With r²SCAN+rVV10, we obtain for tetragonal hafnium telluride (Hf5Te4) (I4/m, #87) a work of adhesion to Zn(0001) by r2SCAN+rVV10 of 0.98 J/m², an energy of the interface with Zn(0001) by r2SCAN+rVV10 of 0.36 J/m² and a wetting ratio with Zn(0001) by r2SCAN+rVV10 of 0.819.